Simulation summary

Crystal, Space group, System, Method, Remark, Result
CsHgBiF6, P312, -, PET-MAD-S 1.6 (machine-learned potential), -, lowest ω_opt(Γ) (< 0 if imaginary) -26.72 cm^-1
RbKSb2S4, C2, -, GGA-PBEsol, -, lowest ω_opt(Γ) (< 0 if imaginary) 42.27 cm^-1; average high-frequency dielectric constant 5.481; directionally averaged long-wavelength refractive index 2.341
LiRuP2O6, R3, -, SevenNet-l3i5 (machine-learned potential), doubtful: it relaxed to a cell whose proportions differ from the given one's by over 8%, lowest ω_opt(Γ) (< 0 if imaginary) 46.03 cm^-1
LaAu2Si2, I4/mmm, -, GGA-PBEsol, -, lowest ω_opt(Γ) (< 0 if imaginary) 64.76 cm^-1
Ir5RhSi4, C2/m, "+3.6% biaxial strain in the (001) plane, other dimensions held", r2SCAN meta-GGA, -, lowest ω_opt(Γ) (< 0 if imaginary) 56.94 cm^-1
NbGe2, I4/mmm, on the lattice of VGe2, PET-OMat-S (machine-learned potential), -, lowest ω_opt(Γ) (< 0 if imaginary) 190.9 cm^-1
AlVO4, P2/c, -, GGA-PBEsol, -, lowest ω_opt(Γ) (< 0 if imaginary) 129.0 cm^-1; average high-frequency dielectric constant 6.958; directionally averaged long-wavelength refractive index 2.638
Ti3Pt3Ge2Si, P3m1, -, PET-OMat-S (machine-learned potential), -, "lowest ω_opt(Γ) (< 0 if imaginary) 64.34 cm^-1; average lattice thermal conductivity at 300 K 17.99 W/mK; κL (⊥ c, 300 K) 18.48 W/mK; lattice thermal conductivity κL along c at 300 K 17.01 W/mK; average lattice thermal conductivity of the isotopically pure crystal at 300 K 18.34 W/mK"
Na2ThAs2, P-3m1, "+2.4% biaxial strain in the (11-20) plane, other dimensions held", HSE06 hybrid DFT, -, lowest ω_opt(Γ) (< 0 if imaginary) 89.76 cm^-1
ScZr2Ga6, P6/mmm, -, PET-OMat-S (machine-learned potential), doubtful: it relaxed to a cell whose proportions differ from the given one's by over 8%, lowest ω_opt(Γ) (< 0 if imaginary) -36.42 cm^-1
VIrRh, P63/mmc, -, HSE06 hybrid DFT, -, lowest ω_opt(Γ) (< 0 if imaginary) 121.4 cm^-1
InAlPSb, R3m, +2.4% uniaxial strain along [1-100], SOGGA, "doubtful: differences from other cells or methods may come from unequal k-meshes, smearings or other settings", lowest ω_opt(Γ) (< 0 if imaginary) 26.61 cm^-1
InYAuAg, F-43m, -, DFT-LDA, -, lowest ω_opt(Γ) (< 0 if imaginary) 82.39 cm^-1
Ba4Ir2Pt2C3N, Fmmm, -, r2SCAN meta-GGA, -, lowest ω_opt(Γ) (< 0 if imaginary) 46.04 cm^-1
CoRh2Ni, I-4m2, on the lattice of CoRh2Pt, SevenNet-l3i5 (machine-learned potential), -, lowest ω_opt(Γ) (< 0 if imaginary) 99.61 cm^-1
RbAgTe, P63/mmc, -, GGA-PBEsol, -, lowest ω_opt(Γ) (< 0 if imaginary) 35.47 cm^-1